First-principles data

formula, space group, system, method, result
Fe5O8, C2/m, -, r2SCAN+U, cell volume per atom 10.8 A^3/atom
cubic spinel ZnAl2S4, -, "(311) surface plane, terminated by half a layer of Al over 3 S, from the bulk band edges", r2SCAN, electron affinity (EA) 3.92 eV